Q: What does DFT-LDA give for a (11-20)-oriented surface of HgZn4S2Te3 (space group R3m) (film thickness 6.2 Å)?
A: The valence band maximum below the vacuum level is 5.49 eV.

Q: What does vdW-DF3-opt2 give for a 2D form of WMoS2Se2 (space group C2/m) (number of layers: 1) (remark: doubtful)?
A: The valence band maximum below the vacuum level is 5.42 eV.

Q: What does optB88-vdW give for the (010) surface of SrLaCuSe3 (space group P21/m) (10.3 Å film)?
A: The valence band maximum below the vacuum level is 4.94 eV.

Q: What does DFT (PBEsol) give for a (1 0 0)-oriented surface of rutile germanium dioxide (film thickness 11.1 Å)?
A: The valence band maximum below the vacuum level is 8.34 eV.

Task: estimate the HSE12 result for a 2D form of MnPd2O6 (space group P-31m) (number of layers: 1).
Answer: valence band maximum below the vacuum level 9.76 eV

Task: estimate the r2SCAN meta-GGA result for a (1 0 0)-oriented surface of Ca2ZnNAs (space group P21/m) (film thickness 19.0 Å).
Answer: valence band maximum below the vacuum level 2.39 eV

Q: What does HSE06 hybrid DFT give for a (100)-oriented film of magnesium tin nitride (approximately 9 Å in thickness, {10-10}-oriented with respect to the parent hexagonal axes)?
A: The valence band maximum below the vacuum level is 5.31 eV.

Q: What does rVV10 give for a 2D form of ZrS2I2 (space group P-1) (3-layer slab)?
A: The valence band maximum below the vacuum level is 5.98 eV.

Q: What does DFT (PBEsol) give for the (001) surface of BiF2Cl (space group Cmcm) (10.8 Å film)?
A: The valence band maximum below the vacuum level is 7.88 eV.

Q: What does DFT (PBEsol) give for a (11-20)-oriented surface of Mg2Cd2S3Te (space group R3m) (film thickness 10.5 Å)?
A: The valence band maximum below the vacuum level is 5.59 eV.

Q: What does DFT (PBEsol) give for the (100) surface of Mg2HgZn2Se5 (space group I-4m2) (6.2 Å film)?
A: The valence band maximum below the vacuum level is 5.39 eV.

Task: estimate the r2SCAN meta-GGA result for a (0 1 0)-oriented surface of HfVO4 (space group P2/c) (film thickness 10.2 Å).
Answer: valence band maximum below the vacuum level 5.65 eV

Q: What does HSE06 hybrid DFT give for a (11-20)-oriented surface of LuSF (space group R-3m) (film thickness 5.8 Å)?
A: The valence band maximum below the vacuum level is 5.71 eV.

Q: What does DFT (PBEsol) give for a (11-20)-oriented surface of InGaNAs (space group P3m1) (film thickness 7.5 Å)?
A: The valence band maximum below the vacuum level is 5.10 eV.

Q: What does HSE06 hybrid DFT give for the (100) surface of KLi2SbSe4 (space group I-42m) (3.5 Å film)?
A: The valence band maximum below the vacuum level is 6.35 eV.

Q: What does HSE06@PBE give for a (1 0 0)-oriented surface of Cd6S5Te (space group C2) (film thickness 6.3 Å)?
A: The valence band maximum below the vacuum level is 6.14 eV.

Q: What does GAM give for a 2D form of VPtSe4 (remark: doubtful)?
A: The valence band maximum below the vacuum level is 4.82 eV.

Task: estimate the HISS result for a (0 1 0)-oriented surface of In3Ga2P3Sb2 (space group Cm) (film thickness 8.4 Å).
Answer: valence band maximum below the vacuum level 5.61 eV

Q: What does HSE06 hybrid DFT give for the (010) surface of imiterite (Ag2HgS2) (space group P21/c) (3.9 Å film)?
A: The valence band maximum below the vacuum level is 5.83 eV.

Q: What does HLE16 give for the (100) surface of InGaSSe (space group Pmn21) (7.8 Å film)?
A: The valence band maximum below the vacuum level is 6.88 eV.

Q: What does SCAN give for a (11-20)-oriented surface of MgPbSSe (space group P-6m2) (film thickness 10.0 Å)?
A: The valence band maximum below the vacuum level is 5.36 eV.

Q: What does r2SCAN meta-GGA give for the (10-10) surface of Pb2SnS2Te (space group P-3m1) (7.4 Å film)?
A: The valence band maximum below the vacuum level is 5.26 eV.

Task: estimate the MS1 result for a (1 1 0)-oriented surface of Ba3In2As4 (space group C2/m) (film thickness 12.5 Å).
Answer: valence band maximum below the vacuum level 3.69 eV

Task: estimate the HSE06+D3 result for a 2D form of TiSn2S6 (space group R-3) (2-layer slab) (remark: doubtful: the cells may differ in a second way, such as a distortion that only some of them made, so their differences needn't come from the stated change).
Answer: valence band maximum below the vacuum level 7.40 eV